Simulation summary

formula; symmetry; system; theory; remark; result
tetragonal NbP; I4₁md, No. 109; free-standing (112) slab, 1.09 nm thick,, 10-atomic-layer slab, asymmetric termination, ordered Cl adsorption on the Nb-terminated top side at a coverage of 3.4 × 10¹⁴ atoms/cm²; r2SCAN; magnetic here, unlike the bulk, perhaps spuriously; "relaxed d_1,2 (top layer = 1) 0.195 Å; relaxed d_2,3 (top layer = 1) 1.876 Å; relaxed d_3,4 (top layer = 1) 0.395 Å"
monoclinic HfO₂; P2₁/c, No. 14; aluminum–copper defect pair (Al_Hf–Cuᵢ), charge +1, spin 1/2, about C1 symmetry, nucleus: Cu with 5 O at 1.90 to 2.30 Å, 1 Al at 2.49 Å and 1 Hf at 2.69 Å, part of the defect and with the most spin; r2SCAN on HSE06 geometries; not checked against measurements; ⁶³Cu quadrupole coupling constant C_Q 35.5 MHz
amorphous In-Zn oxide (In:Zn = 1:2); -; "O atom (bonded to 4 Zn; 3.51 Å from the defect) at an O vacancy holding one H (charge +1; as H on metal; the missing O was bonded to 3 Zn; nearest metals Zn at 1.7 Å, Zn at 1.8 Å, Zn at 2.7 Å, Zn at 2.9 Å and Zn at 3.2 Å)"; LAK on r2SCAN geometries; "such values missed their lab check; a learned potential made the glass"; C_Q (e²qQ/h) of ¹⁷O 2.08 MHz
4H-SiC; -; ruthenium substituting for silicon (RuSi), at the h site of Si, total magnetic moment 1 μ_B for q = +1 and 0 μ_B for q = 0; HSE06; such energies were too low in their lab check; "vertical emission energy for radiative capture of an electron by the defect in charge state +1 2.19 eV; vertical optical ionization energy, electron to the conduction band, initial charge state 0 2.67 eV; vertical optical emission energy, defect to valence band, charge 0 before capture 0.47 eV; vertical photoionisation energy for hole release from charge state +1 0.95 eV"
clean Au(111) single-crystal surface; -; ordered monolayer of C6H6O (R-OH → RO* + ½ H2, R = phenyl), 2-molecule cell, 4.58 molecules/nm²; rev-vdW-DF2; "this kind of calculation missed its lab check; such tilts were far too large; without the herringbone reconstruction"; average chain tilt angle with respect to the surface normal 17 deg
vapor-phase ligand metathesis of SiBr₂(CH₃)₂ with Al(CH₃)₃ giving SiBr(CH₃)₃ and Al(CH₃)₂Br; -; -; ωB97X-D3(BJ); -; "new Si–C bond length in the first product 1.86 Å; first-product Mayer bond order for the newly created Si–C bond 1.16; partial atomic charge (Hirshfeld) on Si in product 1 0.37 e; Al–Br internuclear separation for the new bond in the second-listed product 2.27 Å; Mayer bond order of the new Al-Br bond in the second product 1.12; Hirshfeld atomic charge of Al in the second reaction product 0.55 e"
Rh(Me-amd)(CO)2 adsorbed on Rh(111) precovered with 10.2 Si per nm²; -; 1.57 nm² cell, Me-amd: N,N'-dimethylacetamidinate; rev-vdW-DF2; the surface itself rearranges; "smallest bond length between Rh of the adsorbate and Si of the surface 2.41 Å; smallest bond length between N of the adsorbate and Si of the surface 1.78 Å; longest C-N bond length in the adsorbate 1.48 Å; intra-adsorbate C–C bond length 1.51 Å; length of the Rh–N bond in the adsorbed state 2.29 Å; longest Rh-C bond length in the adsorbate 1.96 Å"
(111)-oriented platinum with a clean surface; -; etch step CF4(g) → CF3 (on 1 Pt) + F (on 1 Pt) (CF4 breaking its C-F bond), A = 1.07 nm² per surface cell; rev-vdW-DF2//r2SCAN+rVV10; "not checked against measurements; its electronic state is in doubt"; "forward activation barrier starting from the adsorbed reactant 2.52 eV; E_TS relative to the separated reactants 2.37 eV; reverse reaction barrier 2.00 eV; overall energy barrier (largest energy rise from any state to any later state) 2.52 eV"
P_i in amorphous Ni₆₀Nb₄₀; -; atom relaxed after insertion at the largest voids, unweighted mean over sites; r2SCAN; "not checked against measurements; a learned potential made the glass"; "E_sol (ref. bulk P) -1.75 eV; saddle-point solution energy of the lowest-barrier hop vs. bulk P -0.65 eV"
Tl_i in amorphous Al₂O₃; -; q = +1 e, Fermi level in mid-gap, arithmetic mean over the global-minimum sites of the cells; PBEsol on r2SCAN geometries; "not checked against measurements; a learned potential made the glass; the glass settled further in some cells"; "E_sol (ref. bulk Tl) 0.77 eV; solution energy (atomic Tl reference) -1.62 eV"
wurtzite ZnO with Be on 25% of the cation sites; -; (0001) film at +2% biaxial strain, one quasi-random Zn36Be12O48 cell, uniform polarization reversal through the layered hexagonal structure; HSE06 on r2SCAN+rVV10 geometries; not checked against measurements; energy barrier for polarization reversal 187.0 meV per formula unit
diamond (C); -; oxygen–tin defect pair (OC–SnC), charge -1, spin 1/2, about C1 symmetry, nucleus: C with 1 O at 1.30 Å and 3 C at 1.50 to 1.55 Å, 3.06 Å from the atom with the most spin; DD-PBE0 on HSE06 geometries; -; "isotropic HFCC for ¹³C 28.0 MHz; ¹³C anisotropic hyperfine parameter b (A∥ = a + 2b) 5.21 MHz; spin density integrated over the atom's Voronoi cell 0.035 electrons"
reaction Ni(tmeda)Cl2* → NiCl2* + tmeda* on Ni/Si-terminated NiSi(111) precovered with 2.6 N(CH3)2 per nm²; -; 1.54 nm² cell, tmeda: tetramethylethylenediamine; harmonic transition-state theory on optB88-vdW//rev-vdW-DF2; "the same calculation in rev-vdW-DF2 missed its lab check on clean surfaces' barriers; the path may rise further; any barrier to entering the layer is left out; only an estimate, as no saddle converged; may be too fast, as any rise to the separated fragments isn't counted"; log10 of the probability of reaction per impinging gas molecule at 300 °C, provided the layer does not block it 0.0
AlI3 adsorbed on Al/Sc-terminated Al3Sc(111) precovered with 2.5 (MeCp) per nm²; -; lateral cell area: 2.03 nm²; rev-vdW-DF2; "the surface itself rearranges; it may split as it lands; may include a further rebuilding of the surface"; "net atoms-in-molecules (AIM) charge of the adsorbate -1.13 e; change in work function due to adsorption 0.32 eV; ω_max of the adsorbate (harmonic) 312 cm⁻¹"
Mn-substituted ZnO (P63mc, Zn-site dopant fraction 1.39%, dopant density 5.9×10²⁰ cm⁻³); -; periodic dopants in the neutral charge state, lattice vectors of the r2SCAN-relaxed undoped host, spin-orbit effects omitted; LAK on r2SCAN geometries; not checked against measurements; "magnetic moment per dopant atom 5 μB; Mn local moment 4.43 μB; spin moment on the atoms adjacent to Mn 0.23 μB"
TaF₄–F bond-breaking step TaF₅* → TaF₄* + F* on Al-terminated Al₃Ta(110) with 7.2 CH₃ nm⁻² preadsorbed; -; lateral cell area: 1.4 nm²; harmonic transition-state theory on rev-vdW-DF2; "this method missed its lab check on clean surfaces' barriers; the layer has a lower arrangement that the search missed; the saddle has no imaginary mode on a rigid slab; the layer rearranges into a lower form than its reference; any barrier to entering the layer is left out; may be too fast, as any rise to the separated fragments isn't counted"; log10 of the probability of reaction per impinging gas molecule at 300 °C, provided the layer does not block it -4.2